compound	space group	case	method	remark	result
La2InGa(1 1 0) surface	P4/mmm	thickness t = 8.0 Å	r2SCAN	-	mean distance to the nearest neighbour 3.248 Å; distance between the film's outermost nuclei 5.707 Å; shortest distance between two atoms 3.166 Å
CaPd4In2	-	(100) film, about 12 Å thick (on the ordered crystal's own axes), with Ba for the outermost Ca	HSE06	-	calculated band gap 0.0 eV
Fe4Pt3Cu2	C2/m	-	PBEsol+DMFT	-	largest lasting moment of a d shell in the paramagnet 2.466 μB; largest instantaneous moment of a d shell 2.729 μB
Pd4Te5S3	P3m1	neutral Pd vacancy (site 4 of 4), 36-atom cell	r²SCAN+rVV10	-	density of states within about 0.4 eV of the Fermi level 0.459 states/eV per atom
Sc2CrH6	Fm-3m	manganese on the chromium site, site fraction 1/4	PBEsol	doubtful: the moment doesn't fit the electron count, so bands are partly filled on this k-mesh	net spin moment of the cell 0.555 μB; largest spin moment on one atom 0.044 μB
Pb2O3(0 0 1) surface	P21/c	thickness t = 3.6 Å	HISS	-	calculated smallest direct gap 2.493 eV
Nb2W5	R-3m	(0001) surface, 6.4 Å film	r2SCAN	-	mean distance to the nearest neighbour 2.653 Å; distance between the film's outermost nuclei 5.108 Å; shortest distance between two atoms 2.554 Å
Sr2Pd	I4/mcm	(100) surface, 14.9 Å film	SCAN+rVV10	doubtful: it includes the strain energy of another functional's geometry	surface energy 0.4 J/m²